Calculated properties

Within PBEsol (partly with r2SCAN force constants) + T-matrix and Boltzmann transport, Ti on Ga's site in ZnInGaO4 [R3m] (ordered model, charge +1, no free-carrier scattering, 1e20 defects/cm³, 300 K, relaxation-time approximation) (remark: the same calculation in r2SCAN missed its lab check on dopants that give free carriers; the defect's scattering is probably a little low; the real, disordered material conducts heat much less well) is found to have a phonon mean-free-path threshold below which 50% of heat conduction occurs of 160 nm. interstitially incorporated W in amorphous W36Si14N50 (inserted into the largest voids, then relaxed, average over sites) was studied in PBEsol on r2SCAN geometries (remark: the same calculation in r2SCAN missed its lab check; a learned potential made the glass; other atoms move most in some hops; single hops understate the barrier to diffusion), where its E_m of the easiest single hop equals 1.87 eV.